First-principles data

- amorphous InGaZnO4 (a-InGaZnO4), O atom (bonded to 2 In and 1 Ga; 3.33 Å from the defect) at interstitial H (charge -1; as H on metal; nearest metals Zn at 1.6 Å, Zn at 1.7 Å, In at 3.2 Å, In at 3.2 Å and Ga at 3.3 Å): r2SCAN (remark: not checked against measurements; a learned potential made the glass; usually not the lowest form at this charge; without the cell's charged background, about 0.2 eV higher per unit of positive charge; with the core hole its sign may differ) O 1s binding energy shift in the initial-state approximation, relative to the O mean in the pristine film -0.14 eV, initial-state ΔBE(O 1s) vs. the same atom without the defect 0.16 eV